Computed values

bare zinc-blende ZnS(110), recoil ejection of Zn from the surface, outward normal impulse on the zinc atom, bound to the surface via 3 sulfur neighbors and recessed 0.56 Å from the highest atom, 1.22 nm² simulation cell at 0 K by r2SCAN molecular dynamics (remark: not checked against measurements) → estimated residual outward kinetic energy of Zn after escape, for a recoil energy of 7.413 eV 0.08 eV, estimated residual outward kinetic energy of Zn after escape, for a recoil energy of 7.821 eV 0.76 eV